Calculated properties

transition-state theory on r2SCAN+rVV10 with PBEsol's prefactor gives a single Fe adatom at a type-A step edge (square microfacet) of Ru(0001) (remark: this method missed its lab check on barriers; the slab's magnetism may be an artefact) a hopping rate per path for step descent at 25 °C of 120 s⁻¹, a hopping rate per path for step descent at 100 °C of 15000 s⁻¹, a hopping rate per path for step descent at 250 °C of 3.6e+06 s⁻¹ and a hopping rate per path for step descent at 400 °C of 7.6e+07 s⁻¹.
HSE06 gives scandium replacing silicon in beta-silicon carbide (3C polytype, charge 0, spin 1/2, about C3v symmetry, nucleus: Sc with 4 C at 2.10 to 2.17 Å, part of the defect, 2.17 Å from the atom with the most spin) (remark: not checked against measurements) a C_Q(⁴⁵Sc) of -17.9 MHz and a quadrupole asymmetry parameter of 0.00.
r2SCAN+rVV10 gives the W_2 cluster on α-cristobalite SiO₂(101) (2.4 OSiMe3/nm², 2.4 OH/nm²) (lowest flat-lying form) (remark: may include a change of the surface itself; an atom lies within the surface) a shortest W-W internuclear distance in the cluster of 2.15 Å, a minimum distance to surface H atoms of 2.31 Å, a cluster net charge from Bader analysis of 0.33 e, a total Hirshfeld spin moment of the cluster of 0.2 μ_B and a cluster–support adhesion energy, E_adh (gas-phase cluster fixed in the adsorbed geometry as reference, positive for binding) of 1.37 eV.
HSE06 ΔSCF on r2SCAN+rVV10 geometries gives an O atom (in C8H19HfO3; bonded to C and Hf) of the adsorbed product of the step O-Hf(OtBu)3* + H2O → O-Hf(OH)(OtBu)2* + tBuOH (earlier: Hf(OtBu)4 binds at O-H and loses OtBu as tBuOH) on (-111)-oriented monoclinic HfO₂ after surface hydroxylation (2.3 × 10¹⁴ terminal and 2.3 × 10¹⁴ bridging OH groups/cm²) (coverage 0.76 per nm²) (remark: its lab check passed, but had no case like this; the product may have lower forms) a binding energy E_b of the oxygen 1s level with respect to the vacuum level of the surface without adsorbates (calibrated to one measured line) of 536.26 eV and an O 1s relative binding energy (substrate line set to zero) of 1.07 eV.
HSE06 gives a Ge dangling bond (backed by two Ge and one Si) with added SH near the interface of SiO2 on relaxed Si0.25Ge0.75(001) (0.5 Å into the Si0.25Ge0.75 from interface 2) (remark: one site in one model; the passivant also bonds to other atoms; its depth differs with its charge) a net spin moment, q = +2 of 0.00 μ_B.
PBEsol ΔSCF on r2SCAN+rVV10 geometries predicts that an S atom (bonded to 2 O, and to Si of the surface) of intact adsorbed SO2 on clean C54 TiSi₂(001) surface (coverage 0.64 per nm²) (remark: its lab check passed, but had no case like this; the thin slab distorts; the surface is metastable, as it has a lower form; at best metastable, as a reacted form is lower) has a S 2p3/2 binding energy (referenced to the Fermi level, calibrated to one measured line) of 165.06 eV.
one-shot HSE06 on r2SCAN+rVV10 orbitals and geometries predicts that a Pca2_1 HfO₂ (100) slab in vacuum (6 cation layers) (polar axis c, 1×2 cell, bare, doped with 1 Nb for Hf and 1 N for O per 51 Å² cell, dopants in the outermost cation layer) (remark: not checked against measurements; the doped film is only metastable; the k-mesh can miss a band edge) has an IP (surface near the dopants) of 8.08 eV, an IP (far surface) of 8.36 eV, a χ (dopant-side surface) of 3.26 eV, an electron affinity (EA) at the face farther from the dopants of 3.54 eV and a calculated band gap E_g (counting any surface states) of 4.8 eV.
RPBE gives an As dangling bond (backed by two Ga and one As) near the interface of Al2O3 on As-terminated GaAs(001) (1.2 Å into the GaAs from interface 1, the upper As-terminated (001) face of GaAs against Al2O3, total charge 0, reaction: among the atoms of As• + HCl, a step that breaks Cl-H and forms As-H) (remark: one path at one site in one model; not checked against measurements) an energy of the initial state relative to the neutral passivated site alone and a free H atom of -1.19 eV and an energy of the final state relative to the neutral passivated site alone and a free H atom of -2.70 eV.